Computed values

| Crystal | Case | Theory | Remark | Result |
|---|---|---|---|---|
| amorphous HfO$_2$ with 6.7 OH per 100 Å² of surface | reaction MoCl5 → MoCl4* + Cl* at a full inhibitor layer of acetylacetone (enol) (bound by Hacac + OH* → C5H7O2* + H2O; 3.3 per nm²), less one molecule per cell,, 1.19 nm² periodic slab, gas held at 10 Pa | transition-state theory on r²SCAN+rVV10 | not checked against measurements; from a constrained structure, not a true saddle; one patch of a glass that a learned potential made; the inhibitors move aside, over an unknown barrier; the top may be a constrained point on the way into the layer; with estimated vibrations | activation energy of the reaction from the adsorbed state, from the local Arrhenius slope at 400 °C 0.30 eV; log10 of the surface reaction rate constant relative to the adsorbed state, k in s⁻¹, T = 400 °C 9.8; log10 of the site-normalised forward rate (s⁻¹) at 400 °C, reverse step neglected 2.4 |
| amorphous SiO$_2$ with 4.1 OH per 100 Å² of surface | reaction O-[C10H23Si]* + MoCl5 → O-MoCl4* + [C10H23Si]Cl at a full inhibitor layer of (dimethylamino)dimethyl(octyl)silane (bound by SiMe2(nOct)(NMe2) + H* → SiC10H23* + C2H7N; 2.8 per nm²), less one molecule per cell,, 1.45 nm² periodic slab model | r²SCAN+rVV10 | one patch of a glass that a learned potential made; the reference layer relaxed to a lower form; the slab has a lower form | reacting Si-Cl distance at the transition state 2.64 Å; reacting Mo-O distance at the transition state 2.29 Å; reacting Si-O distance at the transition state 1.97 Å; reacting Mo-Cl distance at the transition state 2.35 Å |